First-principles data

Q: What does DFT (r2SCAN) give for dinickel silicide (space group Pnma) (remark: not checked against measurements)?
A: The bulk ballistic conductance per area at 300 K (along [001]) is 0.604 ×10¹⁵ S/m².

Task: estimate the RPBE on rescaled r2SCAN geometries result for niobium arsenide (space group I4₁md) (remark: not checked against measurements).
Answer: bulk ballistic conductance per area at 300 K (along [1-10]) 0.0602 ×10¹⁵ S/m²

Q: What does DFT (r2SCAN) give for RuAl (space group Pm-3m) (remark: not checked against measurements)?
A: The bulk ballistic conductance per area at 300 K (along [100]) is 1.27 ×10¹⁵ S/m².

Q: What does PBEsol + non-self-consistent spin-orbit coupling on rescaled r2SCAN geometries give for WC (space group P-6m2) (remark: not checked against measurements)?
A: The bulk ballistic conductance per area at 300 K (along [1-100]) is 0.298 ×10¹⁵ S/m².